Calculated properties

magnesium beryllium sulfide (MgBe₃S₄) (P6₃mc)
functional: DFT-HSE06
calculated energy gap: 4.9 eV

calcium iridium oxide (Ca₄IrO₆) (R3̄c)
functional: DFT-r2SCAN
calculated energy gap: 0.0 eV

Mg₄(CN₂)₃Cl₂ (P3̄m1)
functional: DFT-HSE06
calculated energy gap: 5.4 eV

calcium zinc oxide (Ca₃ZnO₄) (P2/m)
functional: DFT-HSE06
calculated energy gap: 4.4 eV